First-principles data

DLPNO-CCSD(T)/CBS//B3LYP-D4 plus ωB97M-V/SMD solvation with no outer waters run on reaction [Hg(C3H4N2)(H2O)5]²⁺ + C3H4N2 ⇌ [Hg(C3H4N2)2(H2O)2]²⁺ + 3 H2O in aqueous solution, ligand, in any protonation state: imidazole (remark: the same calculation in ωB97M-V/SMD missed its lab check; the method's mean absolute error on like measurements is 9.5 log units) finished: log10 K_assoc at T = 25 °C = 14.9
r²SCAN-D4/SMD//B3LYP-D4 with no outer waters run on aqueous reaction [Ga(H2O)6]3+ + C6H6NO63- ⇄ [Ga(C6H6NO6)(H2O)2] + 4 H2O, ligand, in any protonation state: nitrilotriacetate (remark: the same calculation in ωB97M-V/SMD missed its lab check; the method's mean absolute error on like measurements is 10.1 log units) finished: log10 K_assoc at T = 25 °C = 48.4
PBE0-D3(BJ)/SMD//B3LYP-D4 with no outer waters run on Pb(H2O)6²⁺ + Br⁻ = PbBr(H2O)4⁺ + 2 H2O (aqueous) (remark: the same calculation in ωB97M-V/SMD missed its lab check; the method's mean absolute error on like measurements is 10.0 log units) finished: log10 K_assoc at T = 25 °C = 8.9
ωB97M-V/SMD//B3LYP-D4 with 12 explicit outer waters plus a DLPNO-CCSD(T) correction found without them run on aqueous-phase displacement of H2O from the [HfCl2(H2O)5]²⁺ ion by Cl⁻ to form [HfCl3(H2O)4]⁺ (remark: the same calculation in ωB97M-V/SMD missed its lab check; the method's mean absolute error on like measurements is 2.3 log units) finished: log10 K_assoc at T = 25 °C = -1.4
PBE0-D3(BJ)/SMD//B3LYP-D4 with 12 explicit outer waters run on Ge(H2O)4²⁺ + F⁻ = GeF(H2O)2⁺ + 2 H2O (aqueous) (remark: the same calculation in ωB97M-V/SMD missed its lab check; the method's mean absolute error on like measurements is 3.3 log units) finished: log10 K_assoc at T = 25 °C = 8.9
r²SCAN-D4/SMD//B3LYP-D4 with no outer waters run on the aqueous equilibrium [Cr(C3H4N2)(H2O)5]³⁺ + C3H4N2 ⇌ [Cr(C3H4N2)2(H2O)4]³⁺ + H2O, ligand, in any protonation state: imidazole (remark: the same calculation in ωB97M-V/SMD missed its lab check; the method's mean absolute error on like measurements is 10.1 log units) finished: log10 K_assoc at T = 25 °C = 7.0
ωB97M-V/SMD//B3LYP-D4 with no outer waters run on aqueous-phase ligand exchange [Au(C2H3N3)(OH)] + C2H2N3⁻ ⇌ [Au(C2H2N3)2]⁻ + H2O, ligand, in any protonation state: 1,2,4-triazole (remark: this method missed its lab check; the method's mean absolute error on like measurements is 9.3 log units) finished: log10 K_assoc at T = 25 °C = 14.7, standard reaction Gibbs energy at 25 °C = -83.8 kJ mol⁻¹
r²SCAN-D4/SMD//B3LYP-D4 with 12 explicit outer waters run on the aqueous equilibrium [Cu(NO3)2(H2O)4] + NO3⁻ ⇌ [Cu(NO3)3(H2O)3]⁻ + H2O, ligand, in any protonation state: nitrate (remark: the same calculation in ωB97M-V/SMD missed its lab check; the method's mean absolute error on like measurements is 2.9 log units) finished: log10 K_assoc at T = 25 °C = 1.6
ωB97M-V/C-PCM//B3LYP-D4 with no outer waters run on coordination of the CN⁻ anion to [Fe(CN)2(H2O)4]⁺ in water to yield neutral [Fe(CN)3(H2O)3] and release one H2O, ligand, in any protonation state: cyanide (remark: the same calculation in ωB97M-V/SMD missed its lab check) finished: log10 K_assoc at T = 25 °C = 18.7
PBE0-D3(BJ)/SMD//B3LYP-D4 with 12 explicit outer waters run on [Fe(H2O)6]³⁺ + C7H6N2 ⇌ [Fe(C7H6N2)(H2O)5]³⁺ + H2O in water, ligand, in any protonation state: benzimidazole (remark: the same calculation in ωB97M-V/SMD missed its lab check; the method's mean absolute error on like measurements is 3.3 log units) finished: log10 K_assoc at T = 25 °C = 5.5